{"compound": "SrGaOsO6", "space_group": "P312", "system": "189Os Mössbauer spectrum", "method": "r2SCAN meta-GGA", "isomer shift against a source of ¹⁸⁹Ir (Os) [mm/s]": -1.90}
{"compound": "NaOsO3", "space_group": "Pnma", "system": "189Os Mössbauer spectrum", "method": "r2SCAN meta-GGA", "isomer shift against a source of ¹⁸⁹Ir (Os) [mm/s]": 0.11}